Calculated properties

compound  symmetry  system  theory  remark  result
CaF2  Fm-3m  vacancy of Ca next to interstitial F  HSE06  the host may rearrange around v_Ca–F_i(+1)  donor level (+1/0) above Ev 0.86 eV; donor level (+1/0) below Ec 8.59 eV
Mg1.857Pd0.143Si  Fm-3m  random alloy  r2SCAN  -  heat of formation -0.19 eV atom⁻¹
LaTi0.25Co0.75O3  Pnma  random alloy  r2SCAN+U  -  mean absolute spin magnetic moment within Co atomic spheres 2.68 μB; mean absolute spin magnetic moment within O atomic spheres 0.07 μB
Ga7AlP8  F-43m  (100) surface plane, top layer half a layer of Ga, then 4 P, from the bulk band edges  r2SCAN  -  E_vac − E_VBM 5.14 eV
SrGaAlS4  P4/nbm  Fe_Ga defect, in the growth regime where the defect forms most readily  r2SCAN with HSE06 band edges  -  formation energy E_f of the defect with charge +2 for a Fermi level at the top of the valence band 0.06 eV; formation energy E_f of the defect with charge +1 for a Fermi level at the top of the valence band -0.14 eV; formation energy E_f of the defect with charge 0 for a Fermi level at the top of the valence band 0.30 eV; formation energy E_f of the defect with charge -1 for a Fermi level at the top of the valence band 2.75 eV; formation energy E_f of the defect with charge -2 for a Fermi level at the top of the valence band 6.97 eV
α-quartz SiO2  -  V_O-H_i  HSE06  v_O–H_i(+3) is lower with its parts further apart; v_O–H_i(+3) may not be converged; shallow levels aren't counted  highest stable q 3 e
PbTi2O5  Pmmn  (001) surface plane, top layer Pb, then 2 O and 2 Ti, from the bulk band edges  r2SCAN  -  E_vac − E_VBM 4.84 eV
RbHg2  Imma  (001) surface plane, top layer Rb, then 2 Hg  r2SCAN  -  work function 2.09 eV
Sc3RuRh2Ge3  Amm2  (102) surface plane, top layer 2 Ge, then 2 Sc and, on the other side, top layer RuGe, then Sc  r2SCAN  -  mean E_surf 1.64 J/m^2; directionally averaged mean tensile surface stress f 1.5 N/m
FeSn(PO4)2  P21/m  (10-1) surface, ending in 2 O over SnO, from the bulk band edges  r2SCAN+U  -  conduction band minimum below the vacuum level 4.60 eV
SmCuP2  I4/mmm  (101) surface plane, top layer P, then P and Cu  r2SCAN  -  work function 5.01 eV
Sr5CaO6  C2/m  V_O^{×} defect, Wyckoff 8j, x = 0.24, y = 0.34, z = 0.75, oxygen-rich growth  r2SCAN  -  ΔEf 6.93 eV
GdTa0.75Nb0.25O4  C2/c  random alloy  r2SCAN  -  energy of mixing 0.3 meV atom⁻¹; symmetric Margules parameter W 0.008 eV per shared site; total spin moment per atom 0.00 μB/atom; density ρ 8.32 g/cm³; excess volume over the linear Vegard interpolation between end members 0.0 %
BaNiSn2Ge  I4mm  (001) surface plane, top layer half a layer of Ba, then Ge and, on the other side, top layer half a layer of Ba, then Ni  r2SCAN  -  mean E_surf 0.93 J/m^2; directionally averaged mean tensile surface stress f -0.1 N/m
LaHPo  P-6m2  H_i defect, in the growth regime where the defect forms most readily  r2SCAN with HSE06 band edges  -  formation energy E_f of the defect with charge +1 for a Fermi level at the top of the valence band 0.07 eV; formation energy E_f of the defect with charge -1 for a Fermi level at the top of the valence band 3.28 eV
ordered inverse spinel MgGa2O4  P4122  H_i defect, in the growth regime where the defect forms most readily  r2SCAN with HSE06 band edges  -  midgap formation energy 0.80 eV
Zn4TeSe3  R3m  F on Se's site, site 3a at 0 0 0.56  HSE06  -  transition level (+1/-1) above Ev 1.20 eV; transition level (+1/-1) below Ec 0.31 eV
K3Co2F7  C2  (311) surface plane, top layer KF, then Co and 2 F  r2SCAN+U  -  surface energy σ 0.61 J/m^2
Li4SrP2  R-3m  C_P defect  r2SCAN with HSE06 band edges  -  emission FWHM at 300 K for hole capture in charge state -1 0.38 eV
Na2BeSiO4  P21/c  Pm_Na defect, on the 4e position, fractional coordinates 0.0, 0.21, 0.11  r2SCAN with HSE06 band edges  further charges may be stable  ZPL position for hole capture by a center of charge +1 5.36 eV; lattice reorganization energy λ (h⁺ capture, initial q = +1) 1.23 eV; ⟨ħω⟩ (h⁺ capture, initial q = +1) 65 meV; lower limit of the Huang-Rhys parameter for hole capture at q = +1 18.8; classical barrier height Eb for nonradiative h⁺ capture at q = +1 3.48 eV; PL band maximum ħω_max for radiative capture of a VBM hole in charge state +1 4.13 eV
SnB2S4  P21/c  (100) surface plane, top layer S, then Sn, from the bulk band edges  r2SCAN  -  E_vac − E_VBM 5.79 eV
GaAlO3  Pna21  self-trapped hole  r2SCAN  -  polaron self-trapping energy 1.29 eV; height of the level above the top of the valence band 2.80 eV; distortion energy E_dist 1.51 eV; barrier height for site-to-site hopping 0.44 eV
YSc2N3  P-3m1  O on N's site, site 2d at 1/3 2/3 0.82  r2SCAN with HSE06 band edges  Its formation energy is below zero at every Fermi level, so either the crystal takes up this defect in bulk, or a competing phase that would limit it isn't listed  donor level (+1/0) above Ev 0.91 eV; donor level (+1/0) below Ec 0.00 eV
ZrGeO4  I41/a  Ge and Zr on each other's sites, charge: 0  r2SCAN  -  swap energy ΔE_swap for two nearby atoms 2.75 eV